monoclinic HfO2 [P21/c], Rh on Hf's site, net spin 2 μB at charge +1 and 1 μB at charge 0; HISS (remark: the spin is unsure; such values missed their lab check); vertical emission energy if radiative (electron capture at charge +1): 4.53 eV; vertical photoionization energy (electron release from charge 0): 6.37 eV
α-gallium nitride, v_Ga-B_Ga pair, net spin 3 μB at charge 0 and 2 μB at charge -1, in a metastable form at charge -1; DD-r2SCAN (remark: the spin is unsure; such values missed their lab check); vertical emission energy if radiative (electron capture at charge 0): 1.38 eV; vertical photoionization energy (electron release from charge -1): 2.50 eV; vertical emission energy if radiative (hole capture at charge -1): 1.20 eV; vertical photoionization energy (hole release from charge 0): 2.31 eV
beta-Ga2O3 [C2/m], Te on O's site, on the O site with 3 Ga neighbours at a mean 1.91 Å, net spin 0 μB at charge +2 and 1 μB at charge +1; HSE06 (remark: a lower electronic state was found; one charge is never the lowest (negative U); the host also self-traps holes; such energies were too low in their lab check); vertical emission energy if radiative (hole capture at charge +1): 0.53 eV; vertical photoionization energy (hole release from charge +2): 4.11 eV
baddeleyite (zirconia), Ru_Zr, net spin 1 μB at charge -1 and 0 μB at charge -2; DD-r2SCAN (remark: the host also self-traps holes; such values missed their lab check); vertical emission energy if radiative (hole capture at charge -2): 3.49 eV; vertical photoionization energy (hole release from charge -1): 5.31 eV
beta-Si3N4 [P63/m], Re on Si's site, net spin 0 μB at charge -1 and 1 μB at charge -2, in a metastable form at charge -1; DD-r2SCAN (remark: one charge is never the lowest (negative U); such values missed their lab check); vertical emission energy if radiative (electron capture at charge -1): 3.04 eV; vertical photoionization energy (electron release from charge -2): 4.84 eV; vertical emission energy if radiative (hole capture at charge -2): 2.11 eV; vertical photoionization energy (hole release from charge -1): 3.91 eV
4H-SiC [P63mc], Ag on Si's site, on the hexagonal site of Si, net spin 1 μB at charge -2 and 0 μB at charge -3, in a metastable form at charge -3; DD-r2SCAN (remark: such values missed their lab check); vertical emission energy if radiative (electron capture at charge -2): 0.53 eV; vertical photoionization energy (electron release from charge -3): 1.08 eV; vertical emission energy if radiative (hole capture at charge -3): 2.43 eV; vertical photoionization energy (hole release from charge -2): 2.98 eV
alpha-quartz silica, Te_O, net spin 2 μB at charge +2 and 1 μB at charge +1, in a metastable form at charge +1; DD-r2SCAN (remark: such values missed their lab check); vertical emission energy if radiative (electron capture at charge +2): 5.52 eV; vertical photoionization energy (electron release from charge +1): 7.61 eV; vertical emission energy if radiative (hole capture at charge +1): 2.97 eV; vertical photoionization energy (hole release from charge +2): 5.06 eV
α-alumina, Cr_Al, net spin 3 μB at charge 0 and 4 μB at charge -1; DD-r2SCAN (remark: such values missed their lab check); vertical emission energy if radiative (electron capture at charge 0): 1.56 eV; vertical photoionization energy (electron release from charge -1): 5.00 eV; vertical emission energy if radiative (hole capture at charge -1): 5.15 eV; vertical photoionization energy (hole release from charge 0): 8.59 eV